{"formula": "(1 0 0)-oriented monoclinic Y₂Sc₃N₅ surface", "sg": "C2/m, #12", "case": "film 14.2 angstroms in thickness", "xc": "GGA-PBEsol", "E_surf [J/m^2]": 2.85}